Calculated properties

step in which adsorbed CH3NC(CH2)O and adsorbed O react to give adsorbed CH3NC(CH)O and adsorbed OH on Ru(10-11) by RPBE//rev-vdW-DF2 => activation barrier from the separately adsorbed reactants 1.30 eV